Relaxed structures from a DFT study of Bi on Si's site at the 90° Shockley partial in Si (Fd-3m)

They can include metastable forms and reference structures, such as a clean host or a free molecule. Learned potentials proposed many of the starting structures, and made any amorphous part.

The defect in the dipole's cell (BiSi575, charge +1), relaxed in r2SCAN:
576
Lattice="18.8433 -18.9121 -0.0004 21.0148 18.9121 -0.0003 0 0 15.3992" pbc="T T T"
Si 16.467 -12.981 0.047
Si 23.085 -12.991 0.045
Si 18.682 -12.195 0.04
Si 25.257 -12.159 0.035
Si 11.931 -9.838 0.033
Si 14.173 -9.041 -0.001
Si 9.705 -5.783 0.049
Si 30.698 5.862 0.02
Si 32.955 6.673 0.042
Si 26.25 9.065 0
Si 28.489 9.867 0.033
Si 15.171 12.163 0.035
Si 21.754 12.212 0.041
Si 17.346 12.989 0.042
Si 21.015 -16.151 0.105
Si 16.603 -15.341 0.08
Si 7.473 -6.648 0.054
Si 9.696 -3.368 0.069
Si 31.769 -2.925 0.112
Si 5.068 -2.745 0.112
Si 35.42 2.753 0.072
Si 8.648 2.897 0.128
Si 4.346 3.569 0.104
Si 23.968 13.001 0.051
Si 17.255 15.339 0.094
Si 23.872 15.36 0.097
Si 19.426 16.158 0.105
Si 37.958 -0.397 0.198
Si 2.485 0.404 0.199
Si 4.742 -0.39 0.265
Si 35.7 0.394 0.26
Si 31.32 -0.655 0.517
Si 9.091 0.619 0.534
Si 29.055 -0.615 1.421
Si 11.36 0.628 1.422
Si 15.743 -0.395 1.687
Si 22.411 -0.384 1.748
Si 18.005 0.395 1.748
Si 24.673 0.406 1.686
Si 26.37 -5.926 1.839
Si 26.429 -3.586 1.799
Si 13.149 -3.471 1.823
Si 19.901 -3.537 1.822
Si 28.645 -2.901 1.78
Si 15.449 -2.74 1.816
Si 22.136 -2.733 1.811
Si 18.282 2.744 1.811
Si 24.958 2.752 1.815
Si 11.776 2.91 1.782
Si 27.254 3.497 1.821
Si 13.99 3.595 1.799
Si 20.516 3.551 1.822
Si 14.052 5.933 1.839
Si 15.308 -9.813 1.93
Si 21.949 -9.842 1.916
Si 28.52 -9.8 1.862
Si 17.539 -9.041 1.917
Si 24.145 -9.037 1.905
Si 30.738 -6.793 1.857
Si 17.565 -6.681 1.873
Si 24.164 -6.693 1.862
Si 13.085 -5.851 1.879
Si 19.797 -5.894 1.864
Si 20.626 5.91 1.863
Si 27.323 5.875 1.877
Si 16.258 6.701 1.862
Si 22.858 6.704 1.873
Si 9.687 6.797 1.857
Si 16.281 9.044 1.905
Si 22.895 9.066 1.917
Si 11.904 9.804 1.862
Si 18.477 9.85 1.916
Si 25.126 9.853 1.93
Si 17.711 -16.143 2.03
Si 19.905 -15.346 2.023
Si 13.118 -12.958 1.985
Si 19.792 -12.99 1.973
Si 15.349 -12.177 1.97
Si 21.989 -12.196 1.963
Si 10.813 -9.021 1.96
Si 10.827 -6.615 1.961
Si 32.918 -5.99 1.967
Si 6.316 -5.881 1.984
Si 32.864 -3.657 2.034
Si 6.245 -3.51 2.024
Si 35.012 -2.8 2.038
Si 8.466 -2.646 2.031
Bi 31.959 2.645 1.999
Si 5.442 2.769 2.039
Si 34.434 3.615 2.025
Si 7.57 3.661 2.041
Si 7.509 5.992 1.967
Si 29.579 6.639 1.961
Si 29.606 9.045 1.96
Si 18.444 12.204 1.964
Si 25.105 12.223 1.97
Si 20.64 13.001 1.973
Si 20.539 15.357 2.023
Si 22.734 16.153 2.03
Si 1.417 -0.4 2.118
Si 39.025 0.409 2.118
Si 34.684 -0.459 2.22
Si 5.808 0.423 2.214
Si 8.087 -0.31 2.394
Si 32.375 0.046 2.437
Si 12.374 -0.304 3.417
Si 28.041 0.309 3.423
Si 25.745 -0.397 3.589
Si 14.668 0.405 3.587
Si 29.642 -3.756 3.731
Si 16.551 -3.537 3.747
Si 23.2 -3.529 3.74
Si 18.813 -2.75 3.743
Si 25.422 -2.742 3.716
Si 12.025 -2.645 3.74
Si 19.08 -0.399 3.679
Si 21.335 0.409 3.68
Si 14.996 2.748 3.715
Si 21.601 2.761 3.743
Si 17.217 3.538 3.739
Si 23.859 3.552 3.748
Si 10.774 3.757 3.733
Si 18.644 -9.835 3.848
Si 25.226 -9.825 3.835
Si 27.422 -9.053 3.789
Si 20.858 -9.045 3.836
Si 14.198 -6.662 3.809
Si 20.886 -6.687 3.794
Si 27.422 -6.733 3.769
Si 29.642 -6.061 3.77
Si 16.454 -5.899 3.794
Si 23.1 -5.886 3.782
Si 28.331 2.656 3.762
Si 17.322 5.894 3.782
Si 23.963 5.915 3.794
Si 10.78 6.062 3.771
Si 12.998 6.737 3.769
Si 19.536 6.699 3.793
Si 26.215 6.685 3.811
Si 13.002 9.057 3.79
Si 19.57 9.057 3.837
Si 15.199 9.829 3.835
Si 21.784 9.852 3.848
Si 16.468 -12.979 3.905
Si 23.086 -12.991 3.895
Si 18.682 -12.194 3.893
Si 25.258 -12.158 3.885
Si 11.93 -9.84 3.885
Si 14.172 -9.042 3.852
Si 7.473 -6.648 3.903
Si 9.705 -5.783 3.898
Si 9.696 -3.368 3.919
Si 30.701 5.845 3.918
Si 32.952 6.671 3.914
Si 26.25 9.065 3.851
Si 28.489 9.866 3.885
Si 15.172 12.162 3.887
Si 21.754 12.212 3.892
Si 17.347 12.988 3.899
Si 23.968 13.001 3.901
Si 23.872 15.36 3.947
Si 21.015 -16.151 3.957
Si 16.602 -15.338 3.962
Si 31.781 -2.929 3.991
Si 5.068 -2.745 3.962
Si 2.485 0.404 4.05
Si 35.419 2.755 4.003
Si 8.648 2.897 3.978
Si 4.346 3.57 3.954
Si 17.255 15.337 3.963
Si 19.426 16.157 3.959
Si 4.742 -0.39 4.115
Si 37.964 -0.397 4.054
Si 35.709 0.393 4.126
Si 30.596 3.451 4.106
Si 31.315 -0.667 4.449
Si 9.091 0.619 4.384
Si 29.037 -0.632 5.284
Si 11.36 0.628 5.272
Si 15.743 -0.395 5.536
Si 24.671 0.405 5.54
Si 26.424 -3.593 5.65
Si 28.639 -2.915 5.634
Si 22.409 -0.386 5.599
Si 18.004 0.395 5.598
Si 11.776 2.91 5.631
Si 13.99 3.595 5.648
Si 28.52 -9.799 5.712
Si 30.738 -6.791 5.708
Si 17.56 -6.688 5.724
Si 24.162 -6.695 5.712
Si 19.793 -5.899 5.714
Si 26.368 -5.93 5.69
Si 13.085 -5.85 5.729
Si 13.149 -3.47 5.672
Si 19.899 -3.54 5.672
Si 15.449 -2.74 5.666
Si 22.134 -2.735 5.661
Si 18.281 2.744 5.66
Si 24.945 2.752 5.674
Si 27.234 3.493 5.695
Si 20.515 3.551 5.672
Si 14.052 5.933 5.689
Si 20.626 5.91 5.714
Si 27.326 5.874 5.732
Si 16.258 6.701 5.712
Si 22.857 6.704 5.724
Si 9.687 6.797 5.707
Si 11.904 9.805 5.712
Si 13.097 -13.008 5.841
Si 19.793 -12.99 5.825
Si 15.325 -12.203 5.822
Si 21.99 -12.196 5.814
Si 15.297 -9.833 5.781
Si 21.949 -9.842 5.767
Si 17.529 -9.051 5.768
Si 10.813 -9.018 5.813
Si 24.144 -9.038 5.755
Si 10.828 -6.614 5.811
Si 32.921 -5.998 5.822
Si 6.316 -5.881 5.834
Si 7.509 5.992 5.817
Si 29.579 6.66 5.83
Si 16.281 9.044 5.755
Si 22.895 9.067 5.767
Si 29.602 9.058 5.818
Si 18.477 9.849 5.768
Si 25.125 9.853 5.781
Si 18.445 12.202 5.818
Si 25.105 12.223 5.82
Si 20.64 13.002 5.824
Si 17.721 -16.141 5.894
Si 19.912 -15.344 5.879
Si 32.868 -3.67 5.903
Si 6.245 -3.509 5.873
Si 34.991 -2.766 5.89
Si 8.466 -2.646 5.88
Si 31.961 2.656 5.927
Si 5.442 2.77 5.89
Si 34.183 3.533 5.878
Si 7.57 3.661 5.891
Si 20.539 15.358 5.876
Si 22.735 16.153 5.881
Si 1.419 -0.4 5.97
Si 39.028 0.41 5.973
Si 34.627 -0.417 6.069
Si 5.808 0.423 6.064
Si 8.087 -0.31 6.244
Si 32.345 0.314 6.263
Si 12.374 -0.303 7.266
Si 28.038 0.313 7.276
Si 25.745 -0.398 7.44
Si 14.667 0.405 7.436
Si 19.079 -0.4 7.529
Si 21.334 0.409 7.53
Si 27.423 -9.051 7.639
Si 20.884 -6.689 7.643
Si 27.425 -6.731 7.619
Si 29.645 -6.057 7.621
Si 16.453 -5.9 7.643
Si 23.099 -5.887 7.632
Si 29.65 -3.752 7.585
Si 16.551 -3.538 7.597
Si 23.199 -3.53 7.59
Si 18.812 -2.75 7.593
Si 25.422 -2.741 7.567
Si 12.025 -2.644 7.589
Si 14.995 2.748 7.565
Si 28.388 2.656 7.592
Si 21.595 2.76 7.596
Si 17.215 3.538 7.588
Si 23.851 3.553 7.603
Si 10.775 3.757 7.582
Si 17.321 5.894 7.632
Si 23.962 5.915 7.645
Si 10.78 6.062 7.62
Si 12.999 6.738 7.619
Si 19.535 6.699 7.643
Si 13.002 9.057 7.639
Si 23.087 -12.99 7.745
Si 18.676 -12.199 7.742
Si 25.259 -12.157 7.736
Si 11.93 -9.842 7.735
Si 18.64 -9.839 7.698
Si 25.227 -9.824 7.685
Si 14.17 -9.044 7.701
Si 20.855 -9.047 7.686
Si 14.198 -6.663 7.658
Si 9.705 -5.782 7.749
Si 26.215 6.685 7.661
Si 19.57 9.056 7.687
Si 26.25 9.066 7.702
Si 15.2 9.827 7.687
Si 21.783 9.853 7.697
Si 28.486 9.873 7.739
Si 15.173 12.159 7.741
Si 21.754 12.213 7.742
Si 17.343 12.998 7.746
Si 21.019 -16.15 7.811
Si 16.561 -15.346 7.797
Si 16.461 -12.986 7.752
Si 7.472 -6.643 7.756
Si 9.696 -3.367 7.769
Si 31.777 -2.893 7.83
Si 5.068 -2.744 7.811
Si 35.363 2.757 7.814
Si 8.65 2.897 7.827
Si 30.718 3.389 7.791
Si 4.349 3.57 7.806
Si 30.716 5.807 7.751
Si 32.948 6.671 7.756
Si 23.968 13.002 7.751
Si 17.246 15.351 7.806
Si 23.872 15.361 7.798
Si 19.421 16.161 7.807
Si 37.95 -0.394 7.901
Si 2.487 0.405 7.901
Si 4.742 -0.389 7.965
Si 35.692 0.401 7.969
Si 31.333 -0.615 8.247
Si 9.091 0.619 8.233
Si 29.06 -0.621 9.125
Si 11.361 0.628 9.122
Si 15.742 -0.396 9.386
Si 22.409 -0.386 9.448
Si 18.003 0.394 9.447
Si 24.67 0.406 9.388
Si 26.37 -5.926 9.539
Si 26.429 -3.588 9.499
Si 13.148 -3.471 9.522
Si 19.898 -3.541 9.522
Si 28.644 -2.903 9.482
Si 15.448 -2.74 9.515
Si 22.134 -2.735 9.511
Si 18.276 2.743 9.51
Si 24.961 2.751 9.514
Si 11.776 2.91 9.482
Si 27.261 3.487 9.52
Si 13.99 3.595 9.498
Si 20.508 3.551 9.521
Si 14.052 5.933 9.539
Si 15.296 -9.835 9.63
Si 21.948 -9.843 9.616
Si 28.521 -9.799 9.562
Si 17.528 -9.052 9.617
Si 24.144 -9.037 9.604
Si 30.739 -6.791 9.557
Si 17.559 -6.689 9.573
Si 24.164 -6.693 9.562
Si 13.085 -5.851 9.578
Si 19.792 -5.899 9.563
Si 20.624 5.91 9.563
Si 27.332 5.868 9.577
Si 16.258 6.699 9.562
Si 22.855 6.706 9.572
Si 9.688 6.798 9.557
Si 16.283 9.042 9.606
Si 22.894 9.068 9.617
Si 11.905 9.805 9.562
Si 18.476 9.853 9.616
Si 25.123 9.856 9.629
Si 17.699 -16.141 9.729
Si 19.897 -15.346 9.722
Si 13.094 -13.013 9.684
Si 19.79 -12.991 9.672
Si 15.321 -12.205 9.67
Si 21.987 -12.196 9.663
Si 10.813 -9.019 9.66
Si 10.827 -6.614 9.661
Si 32.918 -5.987 9.667
Si 6.314 -5.875 9.683
Si 32.859 -3.655 9.74
Si 6.245 -3.506 9.723
Si 34.987 -2.761 9.739
Si 8.467 -2.646 9.73
Si 31.961 2.657 9.727
Si 5.447 2.77 9.739
Si 34.181 3.527 9.723
Si 7.574 3.662 9.74
Si 7.51 5.993 9.666
Si 29.589 6.64 9.659
Si 29.607 9.045 9.659
Si 18.442 12.207 9.664
Si 25.105 12.225 9.669
Si 20.639 13.004 9.673
Si 20.536 15.359 9.724
Si 22.732 16.154 9.73
Si 1.414 -0.398 9.818
Si 39.02 0.411 9.818
Si 34.621 -0.414 9.916
Si 5.809 0.423 9.914
Si 8.088 -0.309 10.094
Si 32.341 0.32 10.102
Si 12.374 -0.303 11.116
Si 28.042 0.312 11.116
Si 25.748 -0.398 11.286
Si 14.667 0.406 11.286
Si 29.65 -3.751 11.432
Si 16.551 -3.538 11.446
Si 23.2 -3.53 11.439
Si 18.812 -2.751 11.443
Si 25.422 -2.741 11.415
Si 12.025 -2.644 11.439
Si 19.078 -0.4 11.379
Si 21.333 0.409 11.378
Si 14.995 2.748 11.416
Si 28.387 2.655 11.432
Si 21.594 2.76 11.439
Si 17.216 3.538 11.44
Si 23.85 3.553 11.437
Si 10.775 3.757 11.433
Si 18.64 -9.839 11.546
Si 25.227 -9.824 11.534
Si 27.423 -9.05 11.488
Si 14.17 -9.044 11.55
Si 20.855 -9.047 11.535
Si 14.198 -6.663 11.507
Si 20.884 -6.689 11.493
Si 27.425 -6.73 11.468
Si 29.644 -6.056 11.47
Si 16.453 -5.9 11.493
Si 23.099 -5.886 11.481
Si 17.322 5.894 11.482
Si 23.961 5.916 11.49
Si 10.78 6.062 11.47
Si 12.999 6.737 11.469
Si 19.535 6.699 11.493
Si 26.213 6.687 11.501
Si 13.002 9.057 11.489
Si 19.57 9.057 11.535
Si 26.249 9.067 11.547
Si 15.199 9.829 11.534
Si 21.783 9.853 11.547
Si 16.561 -15.345 11.646
Si 16.461 -12.986 11.599
Si 23.087 -12.99 11.593
Si 18.676 -12.199 11.59
Si 25.259 -12.157 11.585
Si 11.93 -9.842 11.583
Si 7.472 -6.641 11.6
Si 9.705 -5.782 11.597
Si 9.697 -3.367 11.619
Si 30.718 3.387 11.591
Si 30.716 5.806 11.591
Si 32.948 6.671 11.599
Si 28.486 9.876 11.576
Si 15.172 12.161 11.584
Si 21.754 12.213 11.591
Si 17.342 12.999 11.595
Si 23.968 13.002 11.6
Si 23.872 15.361 11.646
Si 21.019 -16.15 11.65
Si 31.776 -2.891 11.675
Si 5.068 -2.744 11.661
Si 37.95 -0.394 11.749
Si 2.485 0.405 11.748
Si 35.364 2.757 11.659
Si 8.65 2.897 11.678
Si 4.349 3.57 11.651
Si 17.244 15.352 11.654
Si 19.42 16.161 11.656
Si 4.742 -0.39 11.814
Si 35.692 0.402 11.814
Si 31.334 -0.613 12.091
Si 9.092 0.619 12.084
Si 29.06 -0.622 12.969
Si 11.361 0.628 12.972
Si 15.743 -0.395 13.236
Si 24.669 0.405 13.233
Si 26.429 -3.588 13.347
Si 28.644 -2.905 13.33
Si 22.409 -0.386 13.296
Si 18.004 0.395 13.298
Si 11.776 2.91 13.332
Si 27.229 3.497 13.339
Si 13.99 3.595 13.349
Si 28.52 -9.8 13.411
Si 30.737 -6.792 13.406
Si 17.56 -6.688 13.423
Si 24.164 -6.693 13.411
Si 19.793 -5.899 13.413
Si 26.369 -5.926 13.388
Si 13.086 -5.849 13.427
Si 13.149 -3.47 13.372
Si 19.899 -3.54 13.372
Si 15.449 -2.74 13.365
Si 22.134 -2.735 13.36
Si 18.281 2.744 13.361
Si 24.942 2.753 13.353
Si 20.515 3.551 13.371
Si 14.052 5.933 13.389
Si 20.626 5.91 13.413
Si 27.323 5.877 13.421
Si 16.258 6.701 13.412
Si 22.857 6.704 13.421
Si 9.687 6.797 13.407
Si 11.904 9.804 13.411
Si 13.098 -13.008 13.526
Si 19.793 -12.99 13.52
Si 15.326 -12.203 13.517
Si 21.99 -12.195 13.512
Si 15.297 -9.832 13.479
Si 21.949 -9.842 13.465
Si 17.53 -9.051 13.466
Si 10.814 -9.017 13.507
Si 24.145 -9.037 13.454
Si 10.828 -6.613 13.51
Si 32.918 -5.994 13.513
Si 6.316 -5.881 13.534
Si 31.963 2.651 13.526
Si 7.509 5.992 13.516
Si 29.575 6.667 13.482
Si 16.281 9.044 13.455
Si 22.895 9.067 13.466
Si 29.602 9.063 13.499
Si 18.477 9.85 13.465
Si 25.125 9.853 13.478
Si 18.444 12.202 13.51
Si 25.105 12.223 13.519
Si 20.64 13.003 13.522
Si 17.723 -16.142 13.564
Si 19.913 -15.344 13.566
Si 32.861 -3.665 13.579
Si 6.245 -3.509 13.573
Si 34.987 -2.765 13.59
Si 8.466 -2.646 13.58
Si 5.442 2.769 13.588
Si 34.184 3.534 13.568
Si 7.57 3.661 13.59
Si 20.539 15.358 13.57
Si 22.735 16.153 13.578
Si 1.417 -0.4 13.667
Si 39.024 0.41 13.665
Si 34.625 -0.416 13.761
Si 5.808 0.423 13.763
Si 8.087 -0.31 13.943
Si 32.344 0.316 13.951
Si 12.374 -0.304 14.966
Si 28.037 0.306 14.959
Si 25.743 -0.398 15.134
Si 14.668 0.405 15.136
Si 19.08 -0.399 15.229
Si 21.335 0.409 15.228
Si 30.584 3.478 15.242
Si 27.42 -9.055 15.338
Si 20.886 -6.687 15.342
Si 27.419 -6.736 15.318
Si 29.638 -6.067 15.32
Si 16.454 -5.898 15.342
Si 23.1 -5.886 15.331
Si 29.638 -3.764 15.28
Si 16.551 -3.536 15.296
Si 23.2 -3.529 15.289
Si 18.813 -2.749 15.293
Si 25.422 -2.742 15.264
Si 12.025 -2.645 15.289
Si 14.996 2.748 15.265
Si 28.317 2.658 15.256
Si 21.601 2.76 15.293
Si 17.217 3.538 15.289
Si 23.859 3.552 15.294
Si 10.774 3.757 15.282
Si 17.322 5.894 15.332
Si 23.962 5.915 15.342
Si 10.78 6.062 15.32
Si 12.998 6.737 15.318
Si 19.536 6.699 15.342
Si 13.002 9.057 15.338
Si 18.644 -9.836 15.396
Si 25.224 -9.826 15.384
Si 20.858 -9.045 15.385
Si 14.199 -6.661 15.357
Si 26.214 6.685 15.353
Si 19.57 9.057 15.385
Si 15.199 9.83 15.384
Si 21.784 9.852 15.397
